DFT results

r2SCAN+rVV10 predicts that P63/mmc La(0001) on Fm-3m Au(110), fit 3 has a work of separation of 3.32 J m⁻², a shortest nearest-neighbor distance across the interface of 2.85 Å and a contact potential difference (CPD) of -1.72 eV.